Neutral antisite Rh on the Te sublattice in a sheet of GeRhTe3 (30 atoms/cell) was studied in r²SCAN (remark: doubtful: a missing or small moment may come from starting with too little spin, or none), where its work function equals 5.22 eV.

The (110) surface of Ir2CoPt (P4mm) (5.7 Å film) was studied in vdW-DF2, where its work function equals 5.66 eV.

A 2D form of CNb2Se2 (#166) (thickness of 3 layers) was studied in rev-vdW-DF2 (remark: doubtful: the differences between the cells may be largely numerical noise or rounding), where its work function equals 5.14 eV.

the intermetallic Zr2Sn(10-10) surface (#194) (8.7 Å thick film) was studied in HSE, where its work function equals 3.97 eV.

Within HSE, the (10-10) surface plane of Hf6AgSb2 (hafnium silver antimonide) (#189) (13.3 Å thick film) is found to have a work function of 4.02 eV.

the intermetallic Sc4RhCu2Ga(10-10) surface (#166) (6.6 Å thick film) was studied in SG4, where its work function equals 3.36 eV.

the CdCoOS(101) surface (#129) (10.2 Å thick film) was studied in LDA, where its work function equals 5.02 eV.

Within GGA-PBEsol, the (11-20) surface of BaCaZn2Sn2 (P-3m1) (4.7 Å film) is found to have a work function of 3.26 eV.

Within HISS, the (101) surface plane of CaRhSi (calcium rhodium silicide) (#129) (14.0 Å thick film) is found to have a work function of 4.33 eV.

Within LDA, the intermetallic Ni6GaAl5(010) surface (#65) (12.2 Å thick film) is found to have a work function of 4.83 eV.

A 2D form of HfTaTi2Se8 (hafnium tantalum titanium selenide) (#8) (thickness of 2 layers) was studied in r2SCAN+D3(BJ), where its work function equals 5.20 eV.

Within HSE, the intermetallic Sc2CuGa2(010) surface (#12) (4.1 Å thick film) is found to have a work function of 3.72 eV.

the intermetallic Ti3Mo2(0001) surface (#166) (4.6 Å thick film) was studied in r2SCAN+SOC, where its work function equals 3.65 eV.

The (001) surface plane of Pd2Te (palladium telluride) (#139) (8.2 Å thick film) was studied in r2SCAN+rVV10, where its work function equals 4.36 eV.

Within GGA-PBEsol, the B2CNi2Yb(100) surface (#139) (5.2 Å thick film) is found to have a work function of 4.12 eV.

the intermetallic AgCuAl3(11-20) surface (#164) (8.4 Å thick film) was studied in GGA-PBEsol, where its work function equals 4.49 eV.